EuLu2Te4 (P2/m) was studied in r²SCAN+rVV10, where its occupation n_5d per Eu atom equals 1.5, its occupation n_4f per Eu atom equals 6.9, its centre of gravity of the occupied Eu 4f states with respect to the Fermi energy equals -0.18 eV, its occupation n_5d per Lu atom equals 1.9, its occupation n_4f per Lu atom equals 14 and its centre of gravity of the occupied Lu 4f states with respect to the Fermi energy equals -5.90 eV.